Calculated properties

1. molybdenum boride MoB₄ (space group Immm, orthorhombic), (110) surface plane, 10.1 Å slab: DFT-PBEsol work function 5.1 eV
2. ordered Hf₀.₅Zr₀.₅N (space group Pmmn, orthorhombic), (001) surface plane, 11.0 Å slab: DFT-r2SCAN work function 3.7 eV
3. CaSi, (001) film, about 10 Å thick, with Ba for the outermost Ca: DFT-PBE work function 2.1 eV
4. iron iodide FeI₂, gallium substitutional on iron in a sheet, with 25% gallium and +0.5% equibiaxial strain in the sheet plane: DFT-r2SCAN (remark: not the ground state) work function 5.0 eV